Relaxed structures from a DFT study of these cases:
- an N dangling bond (backed by three Ga) with added F near the interface of HfO2 on GaN(0001)
- an N dangling bond (backed by three Ga) near the interface of HfO2 on GaN(0001)

They can include metastable forms and reference structures, such as a clean host or a free molecule. Learned potentials proposed many of the starting structures, and made any amorphous part.

A periodic cell (FGa75H3Hf36N75O73), relaxed in r2SCAN:
263
Lattice="11.4785 0 0 -0.4415 11.47 0 0.3635 -0.1144 23.3649" pbc="T T T"
N 6.691 0.37 0.093
N 8.915 2.561 0.067
N 5.699 3.233 0.078
N 2.546 3.923 0.109
N 11.006 4.69 0.124
N 4.751 6.359 0.097
N 1.782 7.005 0.135
N 10.246 7.879 0.083
N 0.967 10.235 0.119
N 0.52 1.556 0.166
N 6.972 8.589 0.222
N 4.133 9.326 0.247
N 9.294 10.877 0.332
N 3.609 0.919 0.376
Ga 4.336 4.506 0.703
Ga 0.545 8.434 0.703
Ga 8.784 9.036 0.736
Ga 8.454 0.794 0.78
Ga 10.691 2.883 0.785
Ga 7.472 3.615 0.809
Ga 1.294 5.221 0.799
Ga 10.085 6.148 0.842
Ga 2.756 10.557 0.786
Ga 5.334 1.521 0.89
Ga 2.199 2.155 0.888
Ga 6.479 6.835 0.91
Ga 3.492 7.587 0.898
Ga 5.818 10.051 0.871
Ga -0.378 11.354 0.983
N 4.419 4.531 2.709
N 9.741 6.069 2.73
N 0.482 8.358 2.71
N 8.853 9.099 2.73
N 8.442 0.722 2.756
N 5.344 1.488 2.822
N 2.236 2.221 2.827
N 10.647 2.97 2.771
N 7.544 3.753 2.765
N 1.333 5.286 2.762
N 6.629 6.816 2.817
N 3.544 7.588 2.827
N 5.8 9.936 2.816
N 2.696 10.628 2.777
N 11.073 11.382 2.883
Ga 6.689 0.235 3.444
Ga 3.573 0.94 3.42
Ga 8.883 2.489 3.417
Ga 5.759 3.286 3.401
Ga 2.672 4.019 3.404
Ga 11.061 4.753 3.407
Ga 7.975 5.543 3.39
Ga 4.853 6.293 3.425
Ga 1.767 7.074 3.411
Ga 10.194 7.872 3.392
Ga 7.103 8.621 3.412
Ga 4.028 9.384 3.417
Ga 0.949 10.108 3.436
Ga 9.281 10.878 3.418
Ga 0.473 1.716 3.46
N 7.994 5.563 5.35
N 6.685 0.208 5.382
N 3.578 0.961 5.368
N 0.474 1.734 5.401
N 8.883 2.495 5.377
N 5.782 3.279 5.353
N 2.683 4.036 5.362
N 11.067 4.791 5.365
N 4.89 6.323 5.37
N 1.79 7.083 5.37
N 10.194 7.852 5.353
N 7.112 8.614 5.368
N 4.026 9.375 5.371
N 0.928 10.129 5.388
N 9.304 10.894 5.372
Ga 8.445 0.708 6.026
Ga 5.352 1.481 5.977
Ga 2.252 2.241 5.988
Ga 10.639 3.015 6.04
Ga 7.556 3.777 5.99
Ga 4.454 4.543 5.994
Ga 1.354 5.303 6.012
Ga 9.754 6.074 6.012
Ga 6.661 6.837 6.005
Ga 3.562 7.598 6.005
Ga 0.471 8.352 6.029
Ga 8.87 9.12 6.03
Ga 5.79 9.889 6.007
Ga 2.7 10.644 6.004
Ga 11.071 11.41 6.006
N 5.372 1.473 7.914
N 2.263 2.25 7.93
N 7.573 3.78 7.942
N 4.474 4.551 7.934
N 2.7 10.653 7.947
N 11.519 -0.036 7.957
N 8.455 0.703 7.975
N 10.656 3.03 8.009
N 1.364 5.311 7.978
N 9.76 6.08 7.974
N 6.665 6.851 7.967
N 3.564 7.604 7.964
N 0.467 8.36 7.984
N 8.88 9.135 7.987
N 5.79 9.89 7.954
Ga 3.605 0.98 8.535
Ga 5.796 3.255 8.535
Ga 6.68 0.196 8.595
Ga 0.517 1.732 8.603
Ga 8.878 2.485 8.592
Ga 2.715 4.029 8.552
Ga 7.989 5.572 8.594
Ga 4.893 6.335 8.598
Ga 1.804 7.1 8.616
Ga 7.112 8.642 8.64
Ga 4.031 9.389 8.6
Ga 0.924 10.163 8.572
Ga 11.08 4.829 8.651
Ga 10.178 7.858 8.659
Ga 9.338 10.909 8.656
N 6.695 0.191 10.54
N 3.636 0.992 10.453
N 5.81 3.244 10.458
N 2.761 4.024 10.485
N 7.971 5.572 10.543
N 0.923 10.185 10.505
N 0.556 1.753 10.573
N 8.885 2.469 10.56
N 4.874 6.345 10.561
N 1.79 7.105 10.598
N 10.172 7.861 10.62
N 7.107 8.671 10.59
N 4.024 9.405 10.552
N 9.366 10.922 10.621
N 11.098 4.848 10.664
Ga 2.366 2.251 11.123
Ga 10.664 3.017 11.084
Ga 7.541 3.766 11.07
Ga 4.526 4.519 11.127
Ga 6.661 6.886 11.143
Ga 0.456 8.436 11.128
Ga 2.699 10.705 11.083
Ga 8.432 0.661 11.198
Ga 5.386 1.482 11.154
Ga 1.469 5.264 11.152
Ga 3.562 7.645 11.194
Ga 11.57 -0.03 11.267
Ga 9.688 6.103 11.327
Ga 5.762 9.934 11.281
Ga 8.867 9.147 11.361
O 10.601 2.812 12.935
O 7.539 3.671 12.936
O 4.859 4.253 12.943
O 2.111 5.272 12.943
H 8.85 9.228 12.91
O 2.508 11.029 12.861
O 5.359 1.303 12.953
O 2.524 2.374 13.006
O 6.432 6.924 12.983
O 0.625 8.631 12.995
O 0.335 0.097 13.131
O 8.305 0.623 13.121
O 9.224 6.208 13.105
O 3.403 7.873 13.074
O 5.631 9.938 13.138
Hf 8.836 2.474 13.945
Hf 1.557 7.054 13.882
Hf 0.719 1.955 13.981
Hf 6.52 5.14 14.089
Hf 3.917 0.853 14.159
Hf 5.156 8.064 14.179
Hf 3.422 4.379 14.348
Hf 1.238 10.206 14.331
O 4.761 6.058 14.621
O 11.47 5.98 14.663
Hf 6.889 11.101 14.677
Hf 9.472 6.18 15.043
O 6.846 9.015 14.967
O 8.954 4.118 15.093
O 1.878 0.827 15.154
O 1.557 3.437 15.17
O 3.086 10.472 15.161
O 10.484 1.864 15.37
O 2.463 5.938 15.412
O 5.561 0.435 15.53
O 4.005 2.569 15.455
O 1.483 8.294 15.461
O 7.769 1.71 15.552
O 7.481 6.355 15.602
O 6.065 4.129 15.764
O -0.136 10.173 15.796
O 8.578 10.731 15.87
O 4.319 8.408 16.101
Hf 0.757 4.947 16.313
O 9.721 7.936 16.268
Hf 7.858 8.858 16.645
Hf 10.75 0.202 16.662
Hf 6.018 2.271 16.678
Hf 4.197 10.428 16.84
O 10.087 5.229 16.871
Hf 2.524 2.266 17.043
Hf 9.41 3.17 16.965
Hf 3.018 7.153 16.987
O 6.252 10.25 17.079
Hf 0.041 8.632 17.197
O 4.683 5.871 17.301
O 2.473 4.409 17.396
Hf 6.686 5.491 17.438
O 11.541 3.482 17.484
O 0.767 6.614 17.485
O 0.91 1.128 17.578
O 7.57 3.52 17.601
O 3.619 0.597 17.677
O 2.089 8.955 17.83
O 6.83 7.566 17.883
O 9.842 1.443 18.058
O 4.493 2.931 18.088
O 10.616 10.249 18.188
O 6.164 1.015 18.349
O 8.168 9.623 18.655
Hf 3.876 4.806 18.85
Hf 10.501 5.793 18.825
O 8.524 5.993 18.826
O 4.451 9.878 18.827
Hf 11.585 2.264 19.15
O 3.144 6.809 19.051
O 10.679 7.798 19.091
Hf 6.375 10.676 19.133
O 2.257 2.642 19.291
O 5.93 4.961 19.3
O 10.121 3.782 19.474
Hf 4.35 1.318 19.59
Hf 7.773 7.691 19.7
Hf 2.873 8.975 19.688
Hf 9.629 10.531 19.935
O 11.396 0.614 20.325
O 8.352 0.219 20.432
O 2.28 10.71 20.362
O 1.586 5.101 20.534
O 6.406 9.09 20.504
O 5.685 0.156 20.716
O 5.573 2.614 20.689
O 10.43 5.898 20.936
O 1.391 7.922 20.863
O 9.046 8.722 20.919
O 4.005 4.751 21.029
O 6.792 6.599 21.124
O 3.991 7.98 21.121
O 0.245 2.942 21.223
O 7.988 3.421 21.199
Hf 10.887 7.899 21.248
Hf 6.241 4.524 21.279
O 11.117 9.927 21.28
O 2.975 1.497 21.352
Hf 2.213 3.367 21.407
Hf 2.686 6.476 21.426
Hf 7.063 1.403 21.503
Hf 10.007 3.978 21.524
Hf 1.427 -0.022 21.621
Hf 5.743 8.11 22.057
H 3.953 0.911 22.721
H 9.773 10.757 22.686
F 8.95 5.658 22.763
N 7.571 5.201 23.322

A periodic cell (FGa75H3Hf36N75O73), relaxed in r2SCAN:
263
Lattice="11.4785 0 0 -0.4415 11.47 0 0.3635 -0.1144 23.3649" pbc="T T T"
N 6.716 0.433 0.075
N 8.946 2.639 0.076
N 5.812 3.407 0.082
N 2.573 3.99 0.107
N 10.992 4.75 0.125
N 1.835 7.034 0.138
N 10.239 7.875 0.092
N 0.987 10.271 0.104
N 0.56 1.624 0.163
N 4.885 6.421 0.16
N 7 8.66 0.207
N 4.152 9.373 0.24
N 9.326 10.941 0.318
N 3.671 0.999 0.377
N 8.011 5.63 0.537
Ga 4.39 4.593 0.71
Ga 0.552 8.443 0.694
Ga 8.819 9.089 0.729
Ga 8.483 0.864 0.766
Ga 10.723 2.95 0.799
Ga 1.273 5.274 0.804
Ga 2.787 10.62 0.775
Ga 5.398 1.646 0.865
Ga 2.24 2.216 0.897
Ga 7.548 3.729 0.882
Ga 9.907 6.126 0.872
Ga 3.54 7.628 0.912
Ga 5.838 10.106 0.855
Ga 6.585 6.924 0.972
Ga -0.343 11.416 0.976
N 8.47 0.773 2.745
N 4.448 4.583 2.723
N 0.51 8.403 2.704
N 8.884 9.145 2.729
N 5.38 1.551 2.804
N 2.267 2.27 2.832
N 10.676 3.017 2.786
N 7.575 3.806 2.826
N 1.359 5.328 2.768
N 9.788 6.111 2.816
N 3.573 7.634 2.837
N 5.827 9.987 2.807
N 2.724 10.679 2.766
N 6.668 6.87 2.874
N -0.376 11.43 2.875
Ga 6.715 0.287 3.433
Ga 3.608 0.99 3.409
Ga 8.917 2.53 3.438
Ga 5.783 3.338 3.423
Ga 2.7 4.07 3.407
Ga 11.094 4.802 3.434
Ga 4.883 6.341 3.441
Ga 1.791 7.117 3.41
Ga 10.227 7.912 3.401
Ga 7.135 8.682 3.431
Ga 4.055 9.432 3.413
Ga 0.976 10.151 3.426
Ga 9.309 10.924 3.411
Ga 0.502 1.761 3.463
Ga 8.023 5.597 3.459
N 6.705 0.247 5.375
N 3.602 0.996 5.361
N 0.497 1.767 5.405
N 8.906 2.528 5.395
N 5.801 3.315 5.371
N 2.705 4.072 5.368
N 11.092 4.821 5.393
N 8.014 5.6 5.402
N 4.91 6.36 5.386
N 1.809 7.118 5.373
N 10.215 7.893 5.368
N 7.133 8.657 5.383
N 4.047 9.413 5.37
N 0.949 10.164 5.382
N 9.325 10.932 5.368
Ga 11.534 -0.027 6.004
Ga 8.464 0.739 6.028
Ga 5.371 1.514 5.981
Ga 2.275 2.274 5.987
Ga 7.576 3.807 6.009
Ga 4.472 4.579 6.004
Ga 1.377 5.337 6.021
Ga 9.783 6.112 6.029
Ga 6.677 6.879 6.023
Ga 3.579 7.636 6.006
Ga 0.492 8.388 6.03
Ga 8.893 9.158 6.037
Ga 5.807 9.93 6.01
Ga 2.719 10.681 6
Ga 10.663 3.045 6.053
N 5.383 1.495 7.918
N 2.276 2.271 7.931
N 4.486 4.575 7.943
N 2.712 10.677 7.946
N 11.531 -0.014 7.958
N 8.465 0.723 7.979
N 10.67 3.049 8.022
N 7.586 3.8 7.958
N 1.377 5.334 7.987
N 9.775 6.104 7.99
N 6.675 6.878 7.982
N 3.574 7.63 7.967
N 0.48 8.383 7.987
N 8.892 9.159 7.994
N 5.801 9.916 7.958
Ga 3.616 1.001 8.538
Ga 5.806 3.276 8.54
Ga 6.69 0.219 8.599
Ga 0.531 1.751 8.607
Ga 8.89 2.503 8.598
Ga 2.726 4.048 8.554
Ga 8 5.595 8.598
Ga 4.901 6.359 8.601
Ga 1.815 7.122 8.617
Ga 7.123 8.669 8.647
Ga 4.041 9.412 8.6
Ga 0.936 10.184 8.571
Ga 11.092 4.849 8.658
Ga 10.19 7.882 8.665
Ga 9.35 10.931 8.657
N 6.697 0.204 10.543
N 3.64 1.004 10.457
N 5.814 3.256 10.462
N 2.763 4.032 10.487
N 7.974 5.583 10.547
N 0.927 10.191 10.504
N 0.561 1.762 10.58
N 8.89 2.477 10.565
N 4.874 6.358 10.563
N 1.792 7.113 10.597
N 10.176 7.874 10.625
N 7.111 8.685 10.598
N 4.027 9.416 10.553
N 9.37 10.933 10.621
N 11.1 4.856 10.671
Ga 2.37 2.261 11.129
Ga 10.667 3.026 11.089
Ga 7.547 3.776 11.068
Ga 4.526 4.53 11.121
Ga 1.47 5.273 11.148
Ga 6.663 6.898 11.14
Ga 0.46 8.443 11.131
Ga 2.702 10.715 11.08
Ga 8.435 0.668 11.196
Ga 5.389 1.495 11.159
Ga 3.56 7.656 11.193
Ga 11.574 -0.025 11.263
Ga 9.691 6.114 11.327
Ga 5.763 9.945 11.283
Ga 8.871 9.159 11.366
O 10.588 2.799 12.938
O 7.528 3.66 12.934
O 4.836 4.237 12.938
O 2.094 5.257 12.945
H 8.852 9.24 12.915
O 2.489 11.024 12.858
O 5.349 1.3 12.957
O 2.516 2.369 13.015
O 6.414 6.911 12.978
O 0.616 8.612 13.002
O 0.324 0.074 13.131
O 8.293 0.602 13.119
O 9.217 6.202 13.104
O 3.38 7.868 13.072
O 5.618 9.938 13.14
Hf 8.818 2.45 13.943
Hf 1.538 7.027 13.889
Hf 0.698 1.929 13.979
Hf 6.483 5.121 14.064
Hf 3.906 0.832 14.154
Hf 5.128 8.043 14.174
Hf 3.392 4.345 14.345
Hf 1.223 10.183 14.33
O 4.732 6.046 14.611
O 11.448 5.956 14.668
Hf 6.871 11.072 14.666
Hf 9.451 6.145 15.039
O 6.821 8.981 14.956
O 8.953 4.086 15.097
O 3.076 10.439 15.145
O 1.865 0.804 15.159
O 1.528 3.411 15.164
O 10.463 1.816 15.356
O 2.436 5.893 15.422
O 5.543 0.407 15.527
O 3.979 2.537 15.458
O 1.476 8.261 15.471
O 7.749 1.685 15.55
O 7.454 6.321 15.583
O 6.026 4.1 15.738
O 11.324 10.134 15.791
O 8.552 10.685 15.861
O 4.294 8.376 16.099
Hf 0.717 4.908 16.319
O 9.693 7.897 16.263
Hf 10.714 0.158 16.65
Hf 7.83 8.808 16.632
Hf 5.98 2.236 16.682
Hf 4.179 10.393 16.826
O 10.055 5.2 16.886
Hf 2.481 2.207 17.032
Hf 9.374 3.128 16.968
Hf 2.981 7.133 16.98
O 6.231 10.207 17.067
Hf 0.015 8.588 17.199
O 4.609 5.81 17.287
O 2.407 4.343 17.409
Hf 6.617 5.45 17.379
O 11.497 3.418 17.463
O 0.75 6.576 17.484
O 0.871 1.068 17.578
O 7.523 3.487 17.58
O 3.57 0.528 17.662
O 2.046 8.919 17.845
O 6.787 7.508 17.862
O 9.801 1.394 18.043
O 4.424 2.865 18.086
O 10.586 10.203 18.18
O 6.115 0.964 18.34
O 8.14 9.551 18.643
Hf 3.776 4.755 18.847
Hf 10.447 5.755 18.838
O 4.423 9.815 18.807
O 8.472 5.933 18.855
Hf 11.549 2.211 19.142
O 3.142 6.796 19.052
O 10.654 7.75 19.09
Hf 6.346 10.616 19.114
O 5.869 4.84 19.212
O 2.213 2.551 19.297
O 10.082 3.73 19.46
Hf 4.266 1.224 19.579
Hf 7.713 7.637 19.692
Hf 2.85 8.934 19.692
Hf 9.613 10.45 19.926
O 11.339 0.574 20.343
O 2.273 10.712 20.314
O 8.328 0.134 20.404
O 1.658 5.026 20.458
O 6.38 9.049 20.496
O 5.647 0.08 20.692
O 5.489 2.526 20.699
O 1.365 7.855 20.861
O 9.017 8.644 20.913
O 4.033 4.728 21.03
O 10.393 5.836 20.961
O 7.941 3.256 21.11
Hf 6.185 4.406 21.108
O 6.656 6.538 21.068
O 11.687 2.925 21.213
O 3.965 7.96 21.158
Hf 10.855 7.835 21.277
O 11.119 9.863 21.254
Hf 7.049 1.315 21.45
O 2.943 1.463 21.368
Hf 2.168 3.32 21.446
Hf 2.682 6.443 21.428
Hf 9.947 3.902 21.518
Hf 1.414 -0.062 21.602
Hf 5.739 8.093 22.083
F 8.393 5.413 22.386
H 3.977 0.974 22.722
H 9.794 10.822 22.671

A periodic cell (FGa75H3Hf36N75O73), relaxed in HSE06:
263
Lattice="11.4785 0 0 -0.4415 11.47 0 0.3635 -0.1144 23.3649" pbc="T T T"
N 6.716 0.435 0.087
N 8.945 2.634 0.094
N 5.81 3.405 0.094
N 2.574 3.993 0.111
N 10.985 4.746 0.141
N 10.238 7.873 0.105
N 0.983 10.269 0.122
N 0.561 1.624 0.185
N 4.882 6.426 0.173
N 1.834 7.032 0.163
N 6.999 8.659 0.22
N 4.151 9.371 0.253
N 9.326 10.939 0.337
N 3.665 1 0.381
N 8.008 5.63 0.523
Ga 4.39 4.593 0.718
Ga 0.549 8.441 0.707
Ga 8.82 9.088 0.743
Ga 8.483 0.861 0.782
Ga 10.722 2.947 0.815
Ga 1.27 5.269 0.816
Ga 2.783 10.621 0.784
Ga 5.393 1.645 0.873
Ga 2.24 2.217 0.907
Ga 7.548 3.73 0.887
Ga 9.902 6.125 0.886
Ga 3.539 7.628 0.928
Ga 5.837 10.105 0.864
Ga 6.587 6.922 0.983
Ga -0.342 11.415 0.99
N 4.447 4.584 2.73
N 0.51 8.403 2.716
N 8.883 9.144 2.74
N 8.469 0.773 2.757
N 5.379 1.551 2.81
N 2.268 2.271 2.84
N 10.676 3.017 2.798
N 7.574 3.808 2.83
N 1.358 5.326 2.777
N 9.788 6.111 2.825
N 3.573 7.634 2.849
N 5.827 9.987 2.814
N 2.724 10.68 2.774
N 6.668 6.869 2.882
N -0.375 11.43 2.888
Ga 6.714 0.287 3.438
Ga 3.608 0.99 3.414
Ga 8.915 2.531 3.443
Ga 5.783 3.339 3.426
Ga 2.7 4.07 3.413
Ga 11.093 4.802 3.441
Ga 4.885 6.342 3.447
Ga 1.791 7.115 3.416
Ga 10.227 7.911 3.408
Ga 7.133 8.681 3.436
Ga 4.055 9.433 3.419
Ga 0.977 10.151 3.433
Ga 9.309 10.924 3.418
Ga 0.503 1.761 3.469
Ga 8.023 5.597 3.465
N 6.705 0.248 5.379
N 3.603 0.997 5.365
N 0.499 1.768 5.409
N 8.906 2.529 5.399
N 5.802 3.315 5.373
N 2.707 4.072 5.372
N 11.094 4.821 5.398
N 8.015 5.6 5.406
N 4.911 6.36 5.391
N 1.81 7.118 5.377
N 10.216 7.894 5.373
N 7.133 8.657 5.387
N 4.048 9.414 5.374
N 0.952 10.165 5.387
N 9.325 10.932 5.373
Ga 11.536 -0.027 6.004
Ga 8.464 0.74 6.029
Ga 5.372 1.515 5.982
Ga 2.277 2.275 5.987
Ga 7.576 3.808 6.01
Ga 4.474 4.579 6.006
Ga 1.379 5.337 6.022
Ga 9.784 6.112 6.029
Ga 6.679 6.879 6.023
Ga 3.58 7.636 6.006
Ga 0.494 8.389 6.031
Ga 8.894 9.159 6.037
Ga 5.808 9.93 6.011
Ga 2.72 10.682 6.001
Ga 10.664 3.046 6.053
N 5.385 1.497 7.918
N 2.279 2.272 7.93
N 4.489 4.575 7.944
N 2.715 10.679 7.946
N 11.535 -0.013 7.956
N 8.467 0.725 7.977
N 10.672 3.05 8.021
N 7.587 3.802 7.959
N 1.38 5.335 7.986
N 9.777 6.105 7.989
N 6.678 6.879 7.981
N 3.577 7.631 7.966
N 0.484 8.385 7.986
N 8.894 9.16 7.991
N 5.802 9.917 7.957
Ga 3.618 1.002 8.537
Ga 5.809 3.277 8.539
Ga 2.728 4.049 8.55
Ga 6.691 0.22 8.594
Ga 0.533 1.752 8.601
Ga 8.892 2.506 8.593
Ga 8.003 5.597 8.595
Ga 4.904 6.36 8.597
Ga 1.818 7.124 8.612
Ga 7.125 8.669 8.64
Ga 4.043 9.413 8.597
Ga 0.939 10.185 8.568
Ga 9.353 10.932 8.649
Ga 11.094 4.85 8.652
Ga 10.194 7.884 8.658
N 6.7 0.204 10.536
N 3.642 1.006 10.456
N 5.818 3.256 10.462
N 2.764 4.034 10.481
N 7.979 5.586 10.544
N 4.029 9.417 10.549
N 0.932 10.194 10.499
N 0.565 1.764 10.571
N 8.893 2.481 10.559
N 4.877 6.358 10.558
N 1.796 7.115 10.59
N 10.184 7.877 10.614
N 7.114 8.683 10.589
N 9.376 10.937 10.61
N 11.103 4.857 10.661
Ga 2.372 2.264 11.122
Ga 10.671 3.026 11.078
Ga 7.552 3.78 11.063
Ga 4.526 4.53 11.11
Ga 1.471 5.276 11.136
Ga 6.665 6.899 11.134
Ga 0.467 8.446 11.123
Ga 2.705 10.718 11.078
Ga 8.44 0.669 11.18
Ga 5.393 1.493 11.157
Ga 3.563 7.657 11.186
Ga 11.579 -0.022 11.253
Ga 9.698 6.119 11.316
Ga 8.876 9.161 11.346
Ga 5.769 9.944 11.271
O 10.594 2.785 12.923
O 7.536 3.673 12.931
O 4.819 4.234 12.929
O 2.079 5.263 12.937
H 8.854 9.245 12.9
O 2.494 11.023 12.856
O 5.352 1.285 12.954
O 2.51 2.376 13.009
O 6.413 6.906 12.973
O 0.631 8.612 12.993
O 0.332 0.077 13.12
O 8.3 0.606 13.1
O 9.254 6.22 13.094
O 3.389 7.864 13.066
O 5.637 9.929 13.129
Hf 8.824 2.453 13.928
Hf 1.543 7.032 13.889
Hf 0.698 1.928 13.974
Hf 6.456 5.115 14.054
Hf 3.906 0.829 14.155
Hf 5.135 8.043 14.17
Hf 3.372 4.34 14.33
Hf 1.224 10.19 14.325
O 4.724 6.045 14.601
Hf 6.868 11.08 14.635
O 11.455 5.967 14.678
Hf 9.456 6.153 15.027
O 6.815 8.993 14.969
O 1.867 0.805 15.146
O 9.01 4.077 15.084
O 3.073 10.451 15.148
O 1.526 3.41 15.165
O 10.465 1.812 15.347
O 2.437 5.891 15.415
O 5.548 0.396 15.527
O 7.736 1.687 15.514
O 3.976 2.532 15.452
O 1.473 8.268 15.466
O 7.456 6.277 15.552
O 6.016 4.093 15.734
O 11.327 10.139 15.79
O 8.541 10.708 15.857
O 4.286 8.38 16.09
Hf 0.721 4.915 16.317
O 9.685 7.905 16.259
Hf 7.838 8.855 16.643
Hf 10.723 0.163 16.652
Hf 5.995 2.233 16.672
Hf 4.176 10.389 16.831
Hf 9.396 3.141 16.948
O 10.053 5.216 16.889
Hf 2.496 2.214 17.032
Hf 2.979 7.131 16.978
O 6.219 10.198 17.096
Hf 0.017 8.584 17.191
O 4.623 5.824 17.289
O 2.418 4.346 17.401
Hf 6.63 5.449 17.359
O 11.49 3.44 17.473
O 0.763 6.579 17.469
O 0.875 1.089 17.569
O 7.538 3.489 17.554
O 3.571 0.535 17.669
O 6.821 7.498 17.837
O 2.052 8.907 17.845
O 9.814 1.412 18.032
O 4.43 2.863 18.081
O 10.566 10.197 18.168
O 6.113 0.964 18.339
O 8.127 9.556 18.658
Hf 3.8 4.758 18.832
Hf 10.439 5.753 18.848
O 4.406 9.83 18.82
O 8.476 5.937 18.874
Hf 11.551 2.213 19.142
O 3.127 6.777 19.051
O 10.695 7.743 19.094
Hf 6.335 10.617 19.132
O 5.885 4.836 19.199
O 2.214 2.582 19.305
O 10.102 3.738 19.485
Hf 4.289 1.234 19.571
Hf 7.691 7.635 19.692
Hf 2.847 8.91 19.698
Hf 9.61 10.444 19.927
O 11.354 0.557 20.319
O 2.25 10.664 20.342
O 8.331 0.135 20.413
O 6.37 9.04 20.502
O 1.617 5.034 20.552
O 5.659 0.095 20.695
O 5.508 2.528 20.698
O 1.374 7.851 20.891
O 9.021 8.621 20.888
O 4.032 4.723 21.007
O 10.382 5.841 20.969
O 7.95 3.267 21.136
Hf 6.189 4.406 21.095
O 6.647 6.534 21.079
O 11.687 2.893 21.225
O 3.968 7.945 21.162
Hf 10.859 7.832 21.28
O 11.088 9.866 21.281
O 2.944 1.441 21.356
Hf 2.167 3.308 21.445
Hf 7.063 1.324 21.461
Hf 9.971 3.906 21.536
Hf 2.684 6.433 21.46
Hf 1.41 -0.074 21.605
Hf 5.732 8.087 22.098
F 8.399 5.436 22.416
H 3.964 0.976 22.728
H 9.802 10.813 22.694
